Calculated properties

compound  case  theory  remark  gas-phase electronic contribution to ΔG‡ at 25 °C [kJ/mol]  implicit solvation term in ΔG‡ (25 °C) [kJ/mol]  contribution of the zero-point energy change to the free energy of activation at 25 °C [kJ/mol]  thermal correction to ΔH‡ at 25 °C (ZPE not included) [kJ/mol]  -TΔS term in the Gibbs free energy barrier at 25 °C [kJ/mol]
aqueous cleavage of the Ti-N bond of Ti(OH)3-NHTi(OH)3 (a cluster model of the oxidised surface of a nitride of Ti) by two HF  extra explicit H2O: 3, etchant: 1 mol/L, preassociated, pathway: metal binds incoming ligand first  ωB97M-V/SMD//B3LYP-D4  this method missed its lab check; rough, as its top isn't a saddle; the metal has fewer neighbors than in many solids, so may react far more easily than its film; the metal may hold too few waters; ωB97M-V's barriers on metals are below measured ones; forms with a further bridge, which can be much lower, were left out  4.5  40.6  -5.1  -0.8  2.2
the aqueous cleavage of the Sb-O bond of Sb(OH)2-OSb(OH)2 (a cluster model of the native oxide of a III-V compound of Sb) by H3PO4  3 further explicit waters, etchant at 1 mol/L, associative path  ωB97M-V/SMD//B3LYP-D4  this method missed its lab check  -104.7  61.6  3.4  -5.0  69.4
the aqueous oxidation of the Si-H bond of Si(SiH3)3-H (a cluster model of silicon) by H2O2 with NH3  3 further explicit waters, etchant at 1 mol/L, its parts already together, multistep oxidation  ωB97M-V/SMD//B3LYP-D4  this method missed its lab check; probably too high, as this functional overestimates saddles with a long O-O bond  81.6  -6.9  0.2  1.5  51.9
aqueous oxidation of the Si-B bond of Si(OH)3-BH3⁻ (a cluster model of boron-doped silicon) by peracetic acid  oxidation in a single elementary step, 1 molar etchant, 3 more waters included explicitly  ωB97M-V/SMD//B3LYP-D4  this method missed its lab check  -21.4  68.4  5.3  -0.4  53.7
aqueous cleavage of the Si-O bond of Si(OSiH3)2(OH)-OSiH3 (a cluster model of SiO2) by water (helped by acetic acid)  associative attack at 1 molar etchant, with 3 more water molecules included explicitly  ωB97M-V/SMD//B3LYP-D4  this method missed its lab check  18.9  4.2  -1.4  -4.8  69.0
splitting of the Si–Si bond of the Si model cluster Si(SiH3)F2-SiH3 by HF acting with HCl under aqueous conditions  3 additional explicit water molecules, 1 M preassociated etchant, associative pathway  ωB97M-V/SMD//B3LYP-D4  this method missed its lab check  140.2  -103.4  14.4  0.7  53.0
the aqueous cleavage of the Si-N bond of Si(OH)3-NHSiH3 (a cluster model of silicon nitride) by water (helped by ethylenediamine)  3 further explicit waters, etchant at 1 mol/L, associative path  ωB97M-V/SMD//B3LYP-D4  this method missed its lab check; ωB97M-V's Si-N barriers are far below those from measured etch rates  -13.4  10.1  10.7  -5.9  66.6
Ge–Si bond oxidation by aqueous HO2⁻ in the Ge(OSiH3)(SiH3)2-SiH3 cluster model of native-oxide-covered SiGe  stepwise oxidation mechanism, 3 additional explicit waters, etchant concentration 1 mol/L  ωB97M-V/SMD//B3LYP-D4  this method missed its lab check; ωB97M-V's barriers for Ge and SiGe are far above those from measured etch rates  1.4  23.4  -4.5  -1.9  5.4
aqueous cleavage of the Si-O bond of SiF2-O in the ring SiF2O(SiH2O)2 (a cluster model of strained SiO2) by F⁻  associative attack at 1 molar etchant, with 3 more water molecules included explicitly  ωB97M-V/SMD//B3LYP-D4  this method missed its lab check  97.2  -50.4  -12.2  -4.2  8.4
reaction of the HF2⁻ ion with Ge(GeH3)2(SiH3)-H (a cluster model of SiGe) in water that breaks the Ge-H bond  adduct-free direct pathway, 1 M etchant, 3 added explicit waters  ωB97M-V/SMD//B3LYP-D4  this method missed its lab check; ωB97M-V's barriers for Ge and SiGe are far above those from measured etch rates  35.4  45.1  -0.4  2.3  51.9
wet-etch step in which aqueous F⁻ breaks the Ge-O bond of the GeO2 cluster model Ge(OH)3-OGeH3  associative attack at 1 molar etchant, with 3 more water molecules included explicitly  ωB97M-V/SMD//B3LYP-D4  this method missed its lab check  -60.8  64.2  3.2  -7.6  74.3
the aqueous cleavage of the Si-C bond of Si(CH2SiH3)2F-CH2SiH3 (a cluster model of SiC or SiCO) by F⁻  3 further explicit waters, etchant at 1 mol/L, associative path  ωB97M-V/SMD//B3LYP-D4  this method missed its lab check  6.4  88.4  3.3  -1.7  61.4
reaction of NH3 with Ge(OH)3–OSiH3 (model compound for oxidized SiGe) that cleaves the Ge–O linkage in aqueous solution  associative attack at 1 molar etchant, with 3 more water molecules included explicitly  ωB97M-V/SMD//B3LYP-D4  this method missed its lab check  -57.5  42.8  11.0  -9.9  79.6
splitting of the silicon model compound Si(SiH3)2(OH)-SiH3 at the Si-Si bond by the OH⁻ anion in water  1 further explicit water, etchant at 1 mol/L, associative path  ωB97M-V/SMD//B3LYP-D4  this method missed its lab check; with so few waters the separated reactants lie too high, so the etchant seems too reactive  38.1  10.5  -0.6  -4.3  12.1
wet-etch step in which aqueous OH⁻ cleaves SiF3-H at the Si-H bond  associative attack at 1 molar etchant, with 3 more water molecules included explicitly  ωB97M-V/SMD//B3LYP-D4  this method missed its lab check  175.8  -78.5  -8.5  -6.5  15.6
Si-Si scission by F⁻(aq) (Si model cluster: Si(OH)3-SiH3)  1 further explicit water, etchant at 1 mol/L, associative path  ωB97M-V/SMD//B3LYP-D4  this method missed its lab check; with so few waters the separated reactants lie too high, so the etchant seems too reactive  -1.5  11.4  2.8  -1.5  4.7